(11-20)-oriented rhombohedral CdZn₂S₂Se surface (#160), 3.9 Å slab
functional: GGA-PBEsol
surface energy: 0.3 J/m²

(110)-oriented monoclinic Co₂P₂O₇ surface (#12), 5.0 Å slab
functional: HSE12
remark: doubtful: it includes the strain energy of another functional's geometry
surface energy: 0.5 J/m²

(110)-oriented cubic TiNb₂V surface (#216), 4.5 Å slab
functional: GGA-PBEsol
surface energy: 2.2 J/m²

(100)-oriented tetragonal BiSO surface (#139), 5.9 Å slab
functional: GGA-PBEsol
surface energy: 0.7 J/m²

Mg6Pt2Ag (P-3m1), (10-10) surface, 11.9 Å film
functional: HSE12
remark: doubtful: it includes the strain energy of another functional's geometry
surface energy: 1.1 J/m²

(110)-oriented tetragonal NbMo₄ surface (#87), 15.0 Å slab
functional: HISS
remark: doubtful: it includes the strain energy of another functional's geometry
surface energy: 3.7 J/m²

Sr2ScNbO6 (P21/c), (010) surface, 11.4 Å film
functional: rev-vdW-DF2
remark: doubtful: it includes the strain energy of another functional's geometry
surface energy: 1.4 J/m²

HfCoSi2 (Cmcm), (001) surface, 3.9 Å film
functional: PET-OMat-S (machine-learned potential)
surface energy: 1.5 J/m²

(11-20)-oriented trigonal Cd₃STe₂ surface (#156), 8.9 Å slab
functional: r2SCAN+D3(BJ)-ATM
surface energy: 0.3 J/m²

(10-10)-oriented hexagonal HfNiGa surface (#189), 11.8 Å slab
functional: HSE06
remark: doubtful: it includes the strain energy of another functional's geometry
surface energy: 2.4 J/m²

(010)-oriented orthorhombic Ca₂SnSe₄ surface (#55), 11.7 Å slab
functional: r²SCAN
surface energy: 0.6 J/m²

(110)-oriented tetragonal Hf₂CrRh surface (#123), 6.8 Å slab
functional: HSE06
remark: doubtful: it includes the strain energy of another functional's geometry
surface energy: 1.7 J/m²

CoNi2Sn4 (C2/m), (110) surface, 7.6 Å film
functional: r²SCAN
surface energy: 1.2 J/m²

HfRuPdGa (I-4m2), (100) surface, 4.2 Å film
functional: GGA-PBEsol
surface energy: 1.9 J/m²

(010)-oriented orthorhombic Ba₆Mg₅Ag surface (#65), 9.0 Å slab
functional: r²SCAN
surface energy: 0.5 J/m²

Sr4HgPb2 (R-3m), (10-11) surface, 9.6 Å film
functional: vdW-DF2
remark: doubtful: it includes the strain energy of another functional's geometry
surface energy: 0.7 J/m²